{"compound": "Ga₃RhSn₂Y₃", "system": "(10-10) film, about 12 Å thick (on the ordered crystal's own axes), with Si for the outermost Sn", "method": "GGA-PBEsol", "density of states within about 0.2 eV of the Fermi level [states/eV per atom]": 0.376}
{"compound": "BMgPtRh₂", "space_group": "No. 123", "system": "neutral Rh monovacancy (VRh), 30-atom cell, from the pure elements", "method": "r2SCAN+D3(BJ)", "formation energy [eV]": 0.99}
{"compound": "ordered Ta₀.₅Nb₀.₅W (110)", "space_group": "No. 123", "system": "9.1 Å film", "method": "r²SCAN", "mean distance to the nearest neighbour [Å]": 2.739, "distance between the film's outermost nuclei [Å]": 6.829, "shortest distance between two atoms [Å]": 2.726}
{"compound": "Mg₅NiO₆", "space_group": "No. 12", "method": "PBEsol+U", "largest spin moment on one atom [μB]": 1.692}
{"compound": "Mg2Ni10As3P", "space_group": "C2", "method": "GGA-PBEsol", "formation energy [eV per atom]": -0.35}
{"compound": "HfNb2VC4", "space_group": "I4/mmm", "system": "(100) surface, 6.6 Å film", "method": "HSE", "computed band gap [eV]": 0.00}
{"compound": "CuLaNiSi₂ (100)", "space_group": "No. 119", "system": "4.1 Å film", "method": "r2SCAN+SOC", "remark": "doubtful", "density of states within about 0.2 eV of the Fermi level [states/eV per atom]": 0.590}
{"compound": "AuCu2Zn", "space_group": "P4/mmm", "system": "neutral Cu vacancy, 32-atom cell, from the pure elements", "method": "HSE", "remark": "doubtful: it includes the strain energy of another functional's geometry", "formation energy [eV]": 0.63}
{"compound": "ordered Ta₀.₅Nb₁.₅C", "space_group": "No. 31", "system": "neutral Nb monovacancy (VNb) (site 1 of 3), 24-atom cell, from the pure elements", "method": "r²SCAN", "formation energy [eV]": 4.96}
{"compound": "RhPoAt", "space_group": "C2/m", "system": "sheet, 2 layers", "method": "rVV10", "ionization potential [eV]": 4.53}
{"compound": "C₂GeInTi₄ (11-20)", "space_group": "No. 187", "system": "6.2 Å film", "method": "r2SCAN+SOC", "remark": "doubtful: it includes the strain energy of another functional's geometry", "surface energy [J/m²]": 2.35}
{"compound": "HgPb₂S₆Sn₃", "space_group": "No. 1", "method": "SCAN0", "remark": "doubtful", "computed widest gap near the Fermi level [eV]": 1.311, "computed gap between filled and empty levels [eV]": 1.311}